{"compound": "GaN(10-10) surface passivated with one fluorine atom on every top-layer gallium and one hydrogen atom on every top-layer nitrogen", "system": "etch step *Ga + *NH + HF(g) + NH3(g) → *Ga-F + *NH-H + NH3(g) (HF splitting its H-F bond over Ga and NH, with NH3 as the proton's relay), A_cell = 0.99 nm²", "method": "r²SCAN+rVV10", "remark": "the product has a lower form", "length of the new Ga-F bond in the product [Å]": 1.83, "length of the new N-H bond in the product [Å]": 1.03}